DFT results

When Fm-3m Al(111) on Pnma YAlO3(100) is calculated with r²SCAN+rVV10, the shortest distance across the interface is 1.85 Å and the interfacial dipole shift is 0.925 eV.
We ran r²SCAN+rVV10 on the orthorhombic ThS₂ (011)/cubic C (110) interface, coincidence cell 2 and found that its shortest distance across the interface is 1.84 Å.
We ran r²SCAN+rVV10 with HSE06 band edges on the cubic CsCl (100)/rock-salt MgO (100) heterointerface and found that its valence band offset ΔEv (positive if lower in MgO) is -1.80 eV and its conduction band offset ΔEc (positive if lower in MgO) is -1.91 eV.
When the L-Mg₂NF (001)/hexagonal WSe₂ (0001) heterointerface is calculated with r²SCAN+rVV10 with HSE06 band edges, the valence band offset ΔEv (positive if lower in WSe₂) is 0.114 eV and the conduction band offset ΔEc (positive if lower in WSe₂) is 2.37 eV.